Computed values

| compound | symmetry | functional | remark | formation enthalpy [eV per atom] |
|---|---|---|---|---|
| Pt3RhHf2 | P4mm | PBEsol | - | -0.87 |
| ordered Sc0.875Ga0.125N | I4/mmm | LDA | doubtful: it includes the strain energy of another functional's geometry | -2.12 |